With HSE06 ΔSCF on r2SCAN+rVV10 geometries, we obtain for a surface Si atom (bonded to 3 Si, and to N of the adsorbate; 0.2 Å below the adsorbate-free surface's top heavy atom) beside the adsorbed product of the step SiMe3(NMe2) → SiMe3* + NMe2* on p(2×2) asymmetric-dimer reconstruction of clean Si(100) (0.85 nm⁻² coverage) (remark: its lab check passed, but had no case like this; the product may have lower forms) a core-level Si 2p3/2 binding energy (from the vacuum level of the adsorbate-free surface, calibrated to one measured line) of 104.74 eV and a core-level Si 2p3/2 binding-energy shift (relative to the substrate's own line) of 0.45 eV.
With PBEsol on r2SCAN+rVV10 geometries, we obtain for rs-MgO (coherent epitaxial (001) film on TiN substrate, space group I4/mmm, axes a_pc ≤ b_pc) (remark: this method missed its lab check; functionals give different space groups) an optical permittivity along a of 3.18, an optical permittivity along b of 3.18 and an optical permittivity along c of 3.15.
With HSE06 (partly with r2SCAN force constants) + T-matrix and Boltzmann transport, we obtain for an interstitial B atom (Bᵢ) in beta-Si₃N₄ (+1 charge state, 1 × 10²⁰ defects per cm³, excluding scattering by free carriers, isotropic average) (remark: the same calculation in r2SCAN missed its lab check on dopants that give free carriers; the defect's scattering is probably a little low; this method makes the pure crystal's conductivity far too high) a lattice thermal conductivity at 300 K (free paths limited by boundaries to 20 nm) of 18.7 W/(m K), a lattice thermal conductivity at 300 K (free paths limited by boundaries to 100 nm) of 37.9 W/(m K) and a lattice thermal conductivity at 300 K (free paths limited by boundaries to 1000 nm) of 69.9 W/(m K).
With ωB97M-V//ωB97X-D3(BJ), we obtain for gaseous W(tBu)F5 (name: (tert-butyl)pentafluorotungsten) a W 5d share of the extra electron's orbital in the relaxed anion of 71 %, a F 2p share of the extra electron's orbital in the relaxed anion of 21 %, a share of the extra electron's orbital in the relaxed anion that lies outside the free atoms' occupied shells of 5 % and a root-mean-square radius of the extra electron's orbital in the relaxed anion of 1.4 Å.
With r²SCAN, we obtain for brittle cleavage along a (111) sheet of Zr solutes occupying Cu lattice sites in Cu (Fm3̄m, cubic) (Zr coverage 4.52 atoms nm⁻² or 1 per 4 primitive 1×1 cells, no net cell charge, cleavage through a 2.06 Å interlayer gap) a traction (at a rigid opening of 0.25 Å) of 16.0 GPa, a traction (at a rigid opening of 0.45 Å) of 19.6 GPa, a traction (at a rigid opening of 0.51 Å) of 19.7 GPa, a traction (at a rigid opening of 0.65 Å) of 19.0 GPa, a traction (at a rigid opening of 0.9 Å) of 16.2 GPa and a traction (at a rigid opening of 1.4 Å) of 9.87 GPa.
With ωB97M-V/SMD//B3LYP-D4, we obtain for the first transition state in the aqueous oxidation of the Si-H bond of Si(GeH3)(SiH3)(OH)-H (a cluster model of SiGe) by HO2⁻ (3 further explicit waters, etchant at 1 mol/L, multistep oxidation; at this point: Si-O forms) a Si-H Wiberg bond order (bond to the leaving group) of 0.84, an intrinsic atomic orbital charge on the central Si of 0.76 e, an intrinsic atomic orbital charge on the leaving H of -0.22 e and a Si-O Wiberg bond order (forming bond) of 0.19.
Calculations on the reaction benzotriazole → C6H5N3* (with its ring open) on bare molybdenum(110) (1.12 nm² periodic slab, gas held at 10 Pa) with transition-state theory on r2SCAN+rVV10 (remark: this method missed its lab check on sticking probabilities) yield a Arrhenius activation energy of the reaction from the adsorbed state (250 °C) of 0.15 eV, a log10 of the prefactor of the reaction from the adsorbed state in s⁻¹ (250 °C) of 13.3, a log10 of the rate constant of the reaction from the adsorbed state in s⁻¹ (250 °C) of 11.8, a log10 of the reverse rate constant in s⁻¹ (250 °C) of 2.5 and a log10 of the reaction probability per collision (250 °C) of 0.0.
Calculations on one extra H2O molecule (intact or dissociated into two OH groups) in amorphous In-Ga-Zn-O (In:Ga:Zn = 1:3:6) (at a site beside a void where it rests at charge 0 as two hydroxyls, with O bonded to Zn at 1.95 Å, Zn at 1.99 Å, Ga at 2.29 Å, and O bonded to Zn at 1.95 Å, Zn at 2.02 Å, Fermi level at the conduction band minimum, against water vapour) with HISS (remark: a learned potential made the glass; not checked against measurements, and a related check on crystals missed; without dispersion; one site in one model) yield a formation energy (charge 0) of -0.70 eV.
With HSE, we obtain for interstitial hydrogen near the 4H-SiC(11̄00)/SiO₂ interface (2.0 Å into the 4H-SiC from interface 1, bonded to 1 C + 1 Si at charge +1, bonded to 1 C at charge -1) (remark: one site in one model) a net spin moment (charge state 0) of 1 μB, a length of the H atom's shortest bond, to C (charge state 0) of 1.09 Å, an intrinsic atomic orbital (IAO) charge of the H atom (charge state 0) of 0.15 e and a largest Hirshfeld spin of one atom, on Si (charge state 0) of 0.53 μB.
With r²SCAN, we obtain for an In atom (bonded to 6 O; 3.89 Å from the defect) at interstitial H (charge +1; as a hydroxyl; nearest metals Ga at 2.3 Å, In at 2.5 Å, In at 2.5 Å, Ga at 2.7 Å and Ga at 2.9 Å) in amorphous In-Ga-O with In:Ga = 1:2 (remark: such values missed their lab check, which had only other elements; a learned potential made the glass) a quadrupole coupling C_Q of ¹¹⁵In of 124 MHz and a field-gradient asymmetry η of 0.59.
Calculations on an ordered monolayer of the phosphonic acid C18H39O3P (R-PO(OH)2 → RPO3H* + H*, R = octadecyl, H* on a surface anion) on bare wurtzite ZnO(10-10) (2.98 molecules per square nanometre, with 1 in the computational cell) with optB88-vdW on rev-vdW-DF2 geometries (remark: not checked against measurements) yield a reaction energy per molecule (from the uncoated surface and the gas, negative if favourable) of -5.27 eV.
With scalar-relativistic MP2, we obtain for a two-atom system of uncharged As and Re in free space (lowest-energy electronic solution found, vs. two non-interacting atoms) (remark: not checked against measurements) an interaction energy (0.6 Å apart) of 1533.2 eV, an interaction energy (0.7 Å apart) of 844.5 eV, an interaction energy (0.8 Å apart) of 495.9 eV and an interaction energy (0.9 Å apart) of 304.0 eV.
With r2SCAN ΔSCF, we obtain for the C-F pair (C_{Al}–F_{O}) in alpha-Al₂O₃ (charge 0, atom: F with 3 Al at 1.84 to 2.09 Å, part of the defect) (remark: such values missed their lab check, which had only other elements) a core-level F 1s binding-energy shift (relative to F on O's site at charge +1) of -0.73 eV, an initial-state part of the F 1s shift (relative to F on O's site at charge +1) of -0.97 eV and a final-state (screening) part of the F 1s shift (relative to F on O's site at charge +1) of 0.24 eV.
Calculations on a free-standing [111] nanowire (d = 0.44 nm) of intermetallic IrAl (Pm3̄m, cubic) (Al₃Ir₃ per period, 6 atoms in total) with r²SCAN yield a share of the bulk's bonds lost in the ideal cut (bonds of up to 3.11 Å) of 57 % and a share of undercoordinated atoms in the ideal cut of 100 %.
With r²SCAN, we obtain for Gd-substituted wurtzite GaN (8.33% cation-site substitution) ((0001) thin film, -2% epitaxial strain, one Ga₄₄Gd₄N₄₈ SQS supercell, lowest unconstrained path found for ferroelectric switching of 48 f.u.) (remark: not checked against measurements) a switching barrier of 98.9 meV per formula unit.
With r²SCAN, we obtain for an O atom (bonded to 1 In and 2 Ga; 3.38 Å from the defect) at interstitial H (charge -1; as a hydroxyl; nearest metals Ga at 2.3 Å, Ga at 2.8 Å, In at 3.3 Å, In at 3.3 Å and In at 3.6 Å) in a-InGaZnO₄ model prepared by cooling at 270 K/ps (remark: not checked against measurements; a learned potential made the glass; metals trap two of the electrons, and in HSE06 such forms are almost never as stable as charge +1; without the cell's charged background, about 0.2 eV higher per unit of positive charge; with the core hole its sign may differ) an initial-state O 1s binding-energy shift (relative to its element's mean in the defect-free film) of 0.30 eV and an initial-state O 1s binding-energy shift (relative to the same atom without the defect) of -0.34 eV.
Calculations on the reaction O-H* + HfCp(NMe2)3 → O-Hf(C5H5)(NMe2)2* + HNMe2 (HfCp(NMe2)3 = (cyclopentadienyl)tris(dimethylamido)hafnium) at a full inhibitor layer of aniline (bound by aniline + OH* → C6H6N* + H2O; 4.2 per nm²), less one molecule per cell, on amorphous HfO₂ with 6.7 OH/nm² (1.19 nm² periodic slab, gas held at 10 Pa) with transition-state theory on ωB97M-V//r2SCAN+rVV10 (remark: not checked against measurements; a surface atom is drawn up, over an unknown barrier; an unconfirmed saddle; one patch of a glass that a learned potential made; with estimated vibrations) yield a Arrhenius activation energy of the reaction from the adsorbed state (250 °C) of 1.66 eV, a log10 of the rate constant of the reaction from the adsorbed state in s⁻¹ (250 °C) of -5.8, a log10 of the reverse rate constant in s⁻¹ (250 °C) of 9.3 and a log10 of the reaction probability per collision (250 °C) of -16.9.
Calculations on the aqueous-phase Ge–O bond-breaking reaction between H₃PO₄ and GeH₃-OH (3 extra explicit H2O, [etchant] = 1 M, associative pathway) with PBE0-D3(BJ)/SMD//B3LYP-D4 (remark: this method missed its lab check) yield a Gibbs energy barrier at 25 °C (largest rise from the reactants or any minimum reached first) of 50.2 kJ/mol and a log10 of the Eyring rate per bond in s⁻¹ (25 °C, 1 mol/L of etchant) of 4.0.
Calculations on a surface Ge atom (bonded to H, 2 Si and Ge; 1.6 Å below the surface's top heavy atom; one of 2 alike) of Si₀.₅Ge₀.₅(100) with Si–OH and Ge–H on every dimer, alternating sides along the dimer row with r2SCAN+rVV10 (remark: one random arrangement of the alloy) yield a bond length Ge-H of 1.54 Å, a shortest bond length Ge-Si of 2.40 Å, a longest bond length Ge-Si of 2.47 Å and a bond length Ge-Ge of 2.44 Å.
With ωB97M-V//ωB97X-D3(BJ), we obtain for free-electron attachment to vapor-phase PO(OH)₂ releasing one oxygen atom and leaving P(OH)₂⁻ as a loosely bound adduct of its fragments (remark: not checked against measurements; a ground state's spin is unsure) a thermochemical threshold energy at 0 K of 4.82 eV.
With LAK + Boltzmann transport with a constant mean free path, we obtain for α-Ta₅Si₃ (r2SCAN-optimized geometry) (remark: not checked against measurements) a transverse orbital magnetoresistance Δρ/ρ (averaged over three axes, with field times mean free path at 100 T nm) of 3.7 %, a transverse orbital magnetoresistance Δρ/ρ (averaged over three axes, with field times mean free path at 1000 T nm) of 65 %, a longitudinal orbital magnetoresistance Δρ/ρ (averaged over three axes, with field times mean free path at 100 T nm) of 2.0 % and a longitudinal orbital magnetoresistance Δρ/ρ (averaged over three axes, with field times mean free path at 1000 T nm) of 28 %.
With rev-vdW-DF2//r2SCAN+rVV10, we obtain for imidazole adsorbed on bare Cu2O(111) (coverage 0.81 per nm², intact) an adsorption energy (negative if bound) of -1.78 eV.
With r2SCAN+rVV10, we obtain for N₂H₄ adsorbed on non-crystalline SiO₂ after drying, with strained, exposed Si atoms and 1.4 free OH per square nanometre (intact molecule, surface coverage 0.69 nm^-2) (remark: one small patch, and a learned potential made the glass; the surface is metastable, as it has a lower form) a net Bader charge on the adsorbate of 0.07 e and a vacuum level shift on adsorption of -0.71 eV.
Calculations on an O vacancy with 2 N in place of 2 O beside it (charge +2; 1.2 Å into the amorphous Al2O3 from the interface; nearest its centre are Al at 1.3 Å, N at 1.6 Å and N at 1.8 Å) in a stack of amorphous Al2O3 on amorphous InGaZn4O7 with PBEsol on HSE06 geometries (remark: atoms' shifts narrowly missed their lab check; one small model of the interface; includes a wider rearrangement of the stack) yield an initial-state O 1s binding-energy shift caused by the defect (one atom 4.4 Å from the defect's centre) of 0.27 eV.